{"formula": "rhombohedral MgCdPd3Si", "sg": "R3m", "case": "+1.6% uniaxial strain along [1-100]", "xc": "MACE-MPA-0 (machine-learned potential)", "volume [Å³ per atom]": 16.6}
{"formula": "Y2H2SeS3", "sg": "Pm", "xc": "optB88-vdW", "volume [Å³ per atom]": 21.7}
{"formula": "orthorhombic ZrWB4", "sg": "Immm", "xc": "PET-OMat-S (machine-learned potential)", "shear modulus (Hill average) [GPa]": 179.4, "Young's modulus (Hill average) [GPa]": 436.0, "Poisson's ratio (Hill average)": 0.216, "longitudinal speed of sound in a polycrystal [km/s]": 7.292, "transverse speed of sound in a polycrystal [km/s]": 4.391, "elastic Debye temperature [K]": 683.3}
{"formula": "rutile SnO2", "sg": "P42/mnm", "xc": "GW (G0W0@r2SCAN)", "computed band gap [eV]": 3.02, "measured": "band gap 3.6 eV (bulk)"}
{"formula": "orthorhombic Pt2CuAl", "sg": "Cmmm", "xc": "PET-OMAD-S (machine-learned potential)", "bulk modulus [GPa]": 198}
{"formula": "W3N", "sg": "P6322", "xc": "r2SCAN+SOC", "density of states within about 0.2 eV of the Fermi level [states/eV per atom]": 0.496}
{"formula": "Pb2Sn2S3Te", "sg": "Cm", "xc": "PBEsol", "volume [Å³ per atom]": 26.5}
{"formula": "rhombohedral Ga3B2As4Sb", "sg": "R3m", "xc": "r2SCAN", "remark": "without LO-TO splitting", "top optical phonon [cm⁻¹]": 640}